## single copper adatom on Ru(0001) whose surface layer is a quarter Ta
r2SCAN+rVV10 results
remark: the added element's arrangement is assumed
shortest interatomic distance to Ru at the equilibrium adsorption site (lowest in energy): 2.50 Å
height h at the preferred adsorption site, above the top atom of the clean surface: 1.85 Å
Bader charge at the most stable site: 0.04 e
abs(μ_spin) on the adatom (Hirshfeld, lowest site): 0.00 μB